Simulation summary

HSE06//r²SCAN+rVV10 run on 4H-SiC(000-1), with one H on each top C atom, after replacing 1.0 H per nm² by Br, 0.98 nm² cell (remark: on the hexagonally stacked one of this polytype's two terraces; r2SCAN+rVV10 missed its lab check on level shifts) finished: E_HOMO of the slab's top half (vs. vacuum level) = -4.93 eV, E_CBM − E_vac for the slab's top half = -1.55 eV